Calculated properties

When MoOCl3 adsorbed on Mo(110) precovered with 5.3 O per nm² (1.12 nm² cell) is calculated with RPBE//rev-vdW-DF2 (remark: the same calculation in rev-vdW-DF2 missed its lab check on clean surfaces; it may split as it lands; an adsorbed state may be short-lived), the change in adsorbate binding energy from the clean surface (positive = weakened, negative = strengthened) is 1.15 eV.
We ran r2SCAN+rVV10//rev-vdW-DF2 on O₂ on O-precovered Ru(101̄5) (8.9 O/nm²) (supercell area of 1.35 nm²) (remark: the same calculation in rev-vdW-DF2 missed its lab check on clean surfaces; the layer rearranges into a higher form than its reference, and a lower one may exist; an adsorbed state may be short-lived; it may split as it lands; the search may have missed a lower arrangement of the layer) and found that its change in adsorbate binding energy from the clean surface (positive = weakened, negative = strengthened) is 1.02 eV.
When NH3 adsorbed on Ir(111) precovered with 1.9 (MeCp) per nm² (1.61 nm² cell) is calculated with r2SCAN+rVV10//rev-vdW-DF2 (remark: the same calculation in rev-vdW-DF2 missed its lab check on clean surfaces; the clean surface's cell may differ in width), the change in adsorbate binding energy from the clean surface (positive = weakened, negative = strengthened) is 0.51 eV.
We ran RPBE//rev-vdW-DF2 on H₂ on I-precovered Rh(111) (6.0 I/nm²) (supercell area of 1.01 nm²) (remark: the same calculation in rev-vdW-DF2 missed its lab check on clean surfaces; it may split as it lands) and found that its change in adsorbate binding energy from the clean surface (positive = weakened, negative = strengthened) is 0.28 eV.
When Al(CH3CH(CH2)CH3)3 adsorbed on Al/Ni-terminated NiAl(110) precovered with 7.3 CO per nm² (supercell area of 1.64 nm²) is calculated with r2SCAN+rVV10//rev-vdW-DF2 (remark: the same calculation in rev-vdW-DF2 missed its lab check on clean surfaces; it may split as it lands; an adsorbed state may be short-lived; it binds differently on the clean surface), the change in adsorbate binding energy from the clean surface (positive = weakened, negative = strengthened) is 0.58 eV.
When atomic Cl adsorbed on Co/Si-terminated CoSi(100) precovered with 16.6 Si per nm² (1.56 nm² cell) is calculated with optB88-vdW//rev-vdW-DF2 (remark: the same calculation in rev-vdW-DF2 missed its lab check on clean surfaces; the surface itself rearranges; the layer rearranges into a lower form than its reference; the clean surface's cell may differ in width), the change in adsorbate binding energy from the clean surface (positive = weakened, negative = strengthened) is -1.24 eV.
We ran RPBE//rev-vdW-DF2 on Al(CH3)3 adsorbed on Al-terminated θ-CuAl2(001) precovered with 1.6 dmap per nm² (1.83 nm² cell, dmap: 1-dimethylamino-2-propoxide) (remark: the same calculation in rev-vdW-DF2 missed its lab check on clean surfaces; the clean surface's cell may differ in width) and found that its change in adsorbate binding energy from the clean surface (positive = weakened, negative = strengthened) is 0.48 eV.